First-principles data

Within DFT-PBEsol, θ-dinickel silicide in P63/mmc, No. 194 is found to have a density of states within about 0.2 eV of the Fermi level of 0.549 states/eV per atom.